Calculated properties

dolomite-type SrSn(BO3)2 (R-3) was studied in G0W0 with spin-orbit coupling, where its calculated bandgap energy equals 6.9 eV.